First-principles data

compound, symmetry, method, calculated Eg^SOC [eV]
Mg4HfPt5 intermetallic, No. 123, r²SCAN, 0.00
SrCu4Au3O12, Im-3, r²SCAN, 0.00
K2PaIr3O12, C2, r²SCAN, 0.00
Ru3Rh6Pt2 intermetallic, No. 2, r²SCAN, 0.00
PdAuGa intermetallic, No. 189, r²SCAN, 0.00
Na3PTe4, No. 217, r2SCAN+rVV10, 0.00
SrMgAg2Sn2, P-3m1, r²SCAN, 0.00
Ca2MgIr2Sn3, Cm, r²SCAN, 0.00